Simulation summary

N12 run on Al2Zn2MgBa (P-3m1), neutral Zn interstitial, supercell of 24 atoms finished: DOS within ~0.4 eV of E_F = 0.450 states/eV per atom
DFT-PBEsol run on Sc2Pd4ZnIn (R-3m) finished: formation energy = -0.81 eV atom⁻¹
r2SCAN+D3(BJ)-ATM run on PtLa4 (I4/m), neutral H in an interstitial position, supercell of 25 atoms finished: DOS within ~0.4 eV of E_F = 1.142 states/eV per atom
r2SCAN+rVV10 run on CdBr2, sheet finished: ionization energy = 7.58 eV
DFT-HSE06 run on AuCuNi6Hf8 (Cm) finished: DOS within ~0.4 eV of E_F = 0.483 states/eV per atom
r2SCAN+SOC run on MgScAu2 (Fm-3m), neutral Mg-on-Au antisite, 64-atom cell finished: DOS within ~0.4 eV of E_F = 0.484 states/eV per atom
SevenNet-l3i5 (machine-learned potential) run on chalcopyrite AlAgSe2 (I-42d), substitutional Sc on the Al site, 1 of 10 replaced finished: substitutional energy = -1.31 eV
DFT-r2SCAN run on CuNiSr2As2 (P-6m2) (remark: doubtful) finished: DOS within ~0.4 eV of E_F = 0.371 states/eV per atom
DFT-r2SCAN run on Ti3NbC2N2 (R3m), P substituting for C (next to 6 Ti), 1 in 8 finished: substitutional energy = 1.54 eV
DFT-HSE06 run on InCu2Ca(001) surface (Pmma), d_slab = 21.5 Å finished: work function = 3.46 eV
DFT-HSE06 run on SrLi2Se2(11-20) surface (P-3m1), d_slab = 8.6 Å finished: computed smallest valence-to-conduction band gap at the same k-point = 3.537 eV
optPBE-vdW run on CeSI(001) surface (Pbca), d_slab = 3.7 Å finished: maximum local spin moment = 0.988 μB
DFT-PBEsol run on Y2CoAg (P4/mmm), (110) surface, 7.1 Å film finished: nearest-neighbor distance averaged over all atoms = 2.831 angstrom, slab thickness between the outermost nuclei = 4.801 angstrom, shortest interatomic distance = 2.619 angstrom
DFT-PBEsol run on Sc5N4 (R-3m) finished: formation energy = -1.87 eV atom⁻¹
PET-MAD-S 1.6 (machine-learned potential) run on Al2NbTi5C4 (P3m1), neutral Al on the Ti site (site 3 of 5), 48-atom supercell, referenced to the pure elements finished: formation energy E_f = 1.61 eV
DFT-HSE06 run on Y4Mg5Sr (P4/mmm), neutral vacancy on the Mg sublattice (site 2 of 3), supercell of 40 atoms finished: DOS within ~0.4 eV of E_F = 0.817 states/eV per atom
DFT-r2SCAN run on Au3PtSc4 (Pmmm), neutral vacancy on the Au sublattice (8-fold site), supercell of 32 atoms finished: DOS within ~0.4 eV of E_F = 0.680 states/eV per atom
DFT-r2SCAN run on Al8TaTi3 (Amm2) finished: cell length a = 7.972 angstrom, unit-cell parameter b = 3.905 angstrom, lattice parameter c = 12.13 angstrom
DFT-HSE06 run on BiMg2PO6 (Cmcm), substitutional Ge on the Bi site, 1 of 4 replaced finished: cell length a = 7.794 angstrom, unit-cell parameter b = 12.00 angstrom, lattice parameter c = 5.247 angstrom, avg. dopant–NN distance (4 neighbors) = 1.905 angstrom, per-atom volume change ΔV/V_0 = -0.739 %
DFT-r2SCAN run on BiSrK(10-10) surface (P6_3/mmc), d_slab = 20.4 Å finished: surface energy γ = 0.85 J/m2
r2SCAN+rVV10 run on CuSiO3 (Pmma), substitutional B on the Cu site, 1 of 8 replaced (remark: not the ground state) finished: total magnetization of the cell = 6 μB, maximum local spin moment = 0.709 μB
DFT-HSE06 run on AlZn2Ag4 (Cmmm) (remark: doubtful) finished: DOS within ~0.4 eV of E_F = 0.231 states/eV per atom
DFT-HSE06 run on Ga4P3Sb (I-42m), substitutional Si on the P site (site 2 of 2), 1 of 12 replaced finished: computed maximum gap around the Fermi energy = 0.843 eV, computed energy separation between the highest filled and lowest empty states = 0.000 eV, maximum local spin moment = 0.147 μB
DFT-r2SCAN run on HfIr6Si4 (P-6m2) finished: DOS within ~0.4 eV of E_F = 0.365 states/eV per atom
PET-OMat-S (machine-learned potential) run on Pt4Ni5 (I4/mmm) finished: average volume per atom = 13.1 Å³ per atom
DFT (LDA) run on Ti2SiAsTe2 (P-4m2) finished: lowest optical-branch frequency at the BZ center (negative for an imaginary mode) = 72.50 cm^-1
r2SCAN+D3(BJ)-ATM run on SnZrO4(100) surface (I-4m2), d_slab = 5.9 Å finished: electron affinity (EA) = 3.54 eV
DFT-r2SCAN run on In2TiHf9 (P4/mmm), neutral Ti on the In site, 24-atom supercell, referenced to the pure elements finished: formation energy E_f = 1.26 eV
DFT-HSE06 run on Ti2Se(100) surface (C2/m), d_slab = 13.7 Å finished: computed E_gap = 0.00 eV
MACE-MPA-0 (machine-learned potential) run on Rh2Ni (Pmmn) finished: Hill-averaged shear modulus G_H = 106.5 GPa, E_Hill = 279.5 GPa, Poisson's ratio (Hill) = 0.313, longitudinal sound speed in the polycrystalline material = 5.953 km s⁻¹, polycrystalline shear wave velocity = 3.108 km s⁻¹, θ_D^el = 437.1 K
WC run on Cu7Rh3(110) surface (C2/m), d_slab = 10.5 Å (remark: doubtful: it includes the strain energy of another functional's geometry) finished: surface energy γ = 2.40 J/m2
DFT (LDA) run on NiCa6As2 (P-62m), neutral vacancy on the As sublattice, supercell of 27 atoms finished: DOS within ~0.4 eV of E_F = 0.550 states/eV per atom